DFT results

Crystal & Symmetry & System & Theory & Remark & Result \\
\hline
In4P3As & - & (11-20) film, about 10 Å thick ({110} on the underlying cubic axes) & BEEF-vdW & - & calculated minimum direct energy gap 1.038 eV \\
MgSeO4 & Pnma & Br_O defect (site 3 of 3), 1/32 substitution & PBEsol & - & calculated HOMO-LUMO energy gap ΔE_HL 0.420 eV \\
BaAu & Pnma & (100) surface plane, film thickness 12.4 Å & MACE-MPA-0 (machine-learned potential) & - & specific surface energy 0.39 J/m2 \\
LaTaN2O & Pmc2_1 & (110) surface plane, film thickness 9.9 Å & PBEsol & - & specific surface energy 1.81 J/m2 \\
RbKCdO2 & I4mm & (110) surface plane, film thickness 5.6 Å & SevenNet-l3i5 (machine-learned potential) & - & specific surface energy 0.13 J/m2 \\
Y4N2STe2 & C2/m & neutral V_Te defect, 27-atom cell, chemical potentials of the pure elements & PBEsol & - & defect formation enthalpy ΔH_f 3.06 eV \\
Ga6SbAs5 & P31m & (10-10) surface plane, film thickness 18.2 Å & PBEsol & - & valence band maximum below the vacuum level 4.79 eV \\
Zr4CoAg & P4/mmm & (110) surface plane, film thickness 4.5 Å & HSE12s & doubtful: it includes the strain energy of another functional's geometry & specific surface energy 1.85 J/m2 \\
TaWS4 & R3m & P_S defect (site 4 of 4), 1/16 substitution & PET-MAD-S 1.6 (machine-learned potential) & doubtful: it includes the strain energy of another functional's geometry & substitution energy 2.03 eV \\
MgPd7As2Te2 & I4/mmm & Se_Te defect, 1/4 substitution & optB88-vdW & doubtful: it includes the strain energy of another functional's geometry & substitution energy 0.30 eV \\
Fe2AlSi & P4/mmm & (110) surface plane, film thickness 15.7 Å & LDA & - & magnetic moment 0.22 μ_B/atom \\
Nb3W4Mo & P4mm & (110) surface, 9.0 Å film & PBEsol & - & vacuum work function 4.68 eV \\
Ge4C & - & (11-20) film, thickness ≈ 7 Å, indexed as {110} in the underlying cubic cell, Si substituted for the outermost Ge & HSE06 & - & vacuum work function 4.98 eV \\
Ta4Rh3 & P6/mmm & neutral V_Ta defect (15-fold site), supercell of 28 atoms & OFR2 & - & density of electronic states g(E) within roughly 0.4 eV on either side of the Fermi level 0.733 states/eV per atom \\
La6IrTe2 & P31m & P_Te defect, 1/6 substitution & PET-OMat-S (machine-learned potential) & - & substitution energy 0.39 eV \\
MgCd2Zn2O5 & I-4m2 & neutral V_O defect (next to 4 Zn), 50-atom cell, chemical potentials of the pure elements & SCAN+rVV10 & doubtful: it includes the strain energy of another functional's geometry & defect formation enthalpy ΔH_f 4.29 eV \\